r²SCAN+rVV10 gives an interstitial H defect in the near-interface region of an amorphous HfO2/monolayer WS2 stack (0.4 Å deep on the ML WS2 side of interface 2, +1 charge state bonded to 1 O, -1 charge state bonded to 1 Hf) (remark: one site in one model; a metastable level in HSE06; the same calculation in HSE06 missed its lab check) an E(0/-1) − Ev, 1L-WS2 of 0.27 eV.